SiHBr3* → SiBr3* + H* on the Si-terminated Mo3Si(110) surface by RPBE//rev-vdW-DF2 (remark: the barrier may be too low, as DFT didn't follow the whole path; it probably has a faster way to split; the reactant is unbound in this method, so this means little) => barrier height from the adsorbed reactant to the transition state 0.43 eV